Computed values

La3Ni4Si4 in Immm, No. 71; PBE; magnetic moment: 0.00 μB per atom
Ca2ZrTiO6 in I4/m, No. 87; optB86b-vdW (remark: doubtful); CBM effective mass: 0.97 m0
Ti2W2Cu in Cm, No. 8; LDA; density of electronic states g(E) within roughly 0.2 eV on either side of the Fermi level: 1.028 states/eV per atom
Ga4TeSeS2, sheet, +1% biaxial strain in its plane; LDA; directionally averaged hole effective mass (harmonic mean): 0.198 m0; energy relative to the unstrained structure: 1.807 meV atom⁻¹; mean in-plane stress (σ_xx + σ_yy)/2 (negative in compression): 0.950 N/m